Computed values

Q: What does PBEsol give for SrBeAsH (P3m1)?
A: The formation energy is -0.77 eV/atom.

Q: What does r²SCAN+rVV10 give for Ga_{Hf} in SnHfSe4 (P-3m1) (1-in-4 replacement)?
A: The theoretical gap between filled and empty levels is 0.000 eV.

Q: What does PBEsol give for Zn_{In} (site 1 of 6) in In6Ag4Au5 (Cm) (1-in-18 replacement)?
A: The density of states within about 0.4 eV of the Fermi level is 0.354 states/eV per atom.

Q: What does r2SCAN give for Pd substituting for Al in B2 RuAl (Pm-3m) (1 in 16)?
A: The density of states within about 0.4 eV of the Fermi level is 0.763 states/eV per atom.